Calculated properties

Calculations on monoclinic Na<sub>4</sub>(O<sub>2</sub>)F<sub>5</sub> (C2/m) with r2SCAN meta-GGA yield an electron mass parallel to the b-axis of 4.2 m0 and an electron mass 15° off the ab-plane normal of 6.6 m0. With r2SCAN+rVV10, we obtain for Sr3CaSe4 (P4/mmm) an in-plane (ab) electron effective mass of 0.39 m0 and an electron effective mass along c of 0.42 m0. Calculations on orthorhombic Zr<sub>2</sub>SeS<sub>3</sub> (Pmn2<sub>1</sub>) with r2SCAN+rVV10 yield an electron mass parallel to the b-axis of 0.48 m0 and an electron effective mass along a of 0.84 m0. With r2SCAN meta-GGA, we obtain for rhombohedral ScIn(BO<sub>3</sub>)<sub>2</sub> (R-3) an in-plane (ab) electron effective mass of 0.68 m0 and an electron effective mass along c of 0.97 m0. With r2SCAN meta-GGA, we obtain for orthorhombic zinc scandium aluminum sulfide ZnScAlS<sub>4</sub> (Imma) an electron mass parallel to the b-axis of 0.29 m0, an electron effective mass along c of 0.47 m0 and an electron effective mass along a of 0.55 m0. Calculations on tetragonal lithium beryllium phosphide LiBeP (P4/nmm) with r2SCAN meta-GGA yield an in-plane (ab) electron effective mass of 0.24 m0 and an electron effective mass along c of 1.4 m0. Calculations on C14H8AuFeN7 (C2/m) with r2SCAN+rVV10 yield an electron m* at 6° relative to the a axis of 4.8 m0, an electron mass parallel to the b-axis of 7.7 m0 and an electron mass 6° off the ab-plane normal of 18 m0. With r2SCAN meta-GGA, we obtain for Nd2MoN4 (Fddd) an electron effective mass along a of 0.24 m0, an electron mass parallel to the b-axis of 0.45 m0 and an electron effective mass along c of 0.56 m0. With r2SCAN meta-GGA, we obtain for BaCeTcN4 (P21/m) an electron effective mass along c of 1.2 m0, an electron mass parallel to the b-axis of 2.0 m0 and an electron effective mass m* parallel to the reciprocal axis a* of 5.0 m0. With r2SCAN+rVV10, we obtain for triclinic C<sub>9</sub>H<sub>12</sub>N<sub>2</sub>O<sub>3</sub>S (P-1) a m<sub>e</sub>* at 6° from b of 3.7 m0, a m<sub>e</sub>* at 11° from the (100) plane normal of 11 m0 and an electron mass 7° off the ab-plane normal of 28 m0. With r2SCAN+rVV10, we obtain for K2Ge2Se5 (P21/m) an electron mass parallel to the b-axis of 0.46 m0, a m<sub>e</sub>* (4° from [101]) of 0.66 m0 and a m<sub>e</sub>* (5° from [10−1]) of 0.71 m0. Calculations on RaPb2BrF5 (P4/nmm) with r2SCAN meta-GGA yield an in-plane (ab) electron effective mass of 0.51 m0 and an electron effective mass along c of 0.48 m0. Calculations on orthorhombic Sr<sub>2</sub>YAlCr<sub>2</sub>O<sub>7</sub> (Ima2) with r2SCAN+U yield an electron effective mass along a of 0.50 m0, an electron effective mass along c of 1.4 m0 and an electron mass parallel to the b-axis of 1.5 m0. With r2SCAN+rVV10, we obtain for triclinic C<sub>6</sub>H<sub>5</sub>N<sub>3</sub>O<sub>4</sub> (P-1) a m<sub>e</sub>* (25° from [1−11]) of 9.1 m0, a m<sub>e</sub>* (14° from [10−1]) of 15 m0 and a m<sub>e</sub>* at 8° from b of 21 m0. Calculations on Cr2S2BrCl (Pmm2) with r2SCAN+rVV10 yield an electron mass parallel to the b-axis of 0.21 m0, an electron effective mass along a of 12 m0 and an electron effective mass along c of 50 m0. With r2SCAN meta-GGA, we obtain for orthorhombic lanthanum ruthenium hydride LaRuH<sub>5</sub> (Immm) an electron effective mass along a of 0.16 m0, an electron mass parallel to the b-axis of 3.6 m0 and an electron effective mass along c of 8.8 m0. Calculations on rhombohedral thallium silver indium chloride TlAgIn<sub>2</sub>Cl<sub>8</sub> (R-3) with r2SCAN+rVV10 yield an in-plane (ab) electron effective mass of 0.59 m0 and an electron effective mass along c of 3.7 m0. With r2SCAN+rVV10, we obtain for orthorhombic NdSeCl (Pnma) an electron mass parallel to the b-axis of 0.94 m0, an electron effective mass along c of 1.1 m0 and an electron effective mass along a of 1.4 m0. Calculations on rhombohedral strontium lead oxide Sr<sub>4</sub>PbO<sub>6</sub> (R-3c) with r2SCAN meta-GGA yield an in-plane (ab) electron effective mass of 0.42 m0 and an electron effective mass along c of 0.44 m0. With r2SCAN+rVV10, we obtain for Sr2BiGaS5 (Cmc21) an electron effective mass along a of 0.17 m0, an electron effective mass along c of 0.51 m0 and an electron mass parallel to the b-axis of 0.98 m0. With r2SCAN meta-GGA, we obtain for double perovskite lanthanum zinc titanate an electron mass parallel to the b-axis of 2.5 m0, an electron mass 14° off the ab-plane normal of 5.6 m0 and an electron m* at 14° relative to the a axis of 12 m0. Calculations on α-cristobalite BeF2 (P41212) with r2SCAN meta-GGA yield an in-plane (ab) electron effective mass of 0.68 m0 and an electron effective mass along c of 0.67 m0. With r2SCAN meta-GGA, we obtain for hexagonal Sr<sub>5</sub>V<sub>3</sub>O<sub>12</sub>Br (P6<sub>3</sub>/m) an in-plane (ab) electron effective mass of 21 m0 and an electron effective mass along c of 8.0 m0. With r2SCAN+rVV10, we obtain for tetragonal rubidium lithium beryllium telluride RbLiBeTe<sub>2</sub> (I-4m2) an in-plane (ab) electron effective mass of 0.29 m0 and an electron effective mass along c of 1.0 m0.